First-principles data

r2SCAN predicts that TiTa5Ir2 (P-4m2, No. 115) has a G of 125 GPa, a Young's modulus of 321 GPa, a Poisson coefficient of 0.28, a theoretical density of 16.6 g/cm3, a modulus of hydrostatic compression of 247 GPa and a Ranganathan–Ostoja-Starzewski anisotropy index of 0.42.
r2SCAN+rVV10 predicts that C14H15AlBCl4NO2 (P-1) has an EFG tensor eigenvalue Vzz for N of -1.61 ×10²¹ V/m², an EFG asymmetry (N) of 0.57, a N NQCC (absolute value) of 0.797 MHz, a highest nuclear quadrupole resonance frequency of nitrogen of 0.711 MHz, an EFG tensor eigenvalue Vzz for Al of -0.38 ×10²¹ V/m² and an EFG asymmetry (Al) of 0.70.
r2SCAN gives LiMgN (Pnma) an average partial charge on lithium by Bader partitioning of 0.85 e, an average partial charge on magnesium by Bader partitioning of 1.65 e and an average partial charge on nitrogen by Bader partitioning of -2.50 e.
r2SCAN+U gives Sr2BiFeO6 (P21/c, No. 14) an average partial charge on strontium by Bader partitioning of 1.63 e, an average partial charge on bismuth by Bader partitioning of 2.54 e, an average partial charge on iron by Bader partitioning of 1.95 e and an average partial charge on oxygen by Bader partitioning of -1.29 e.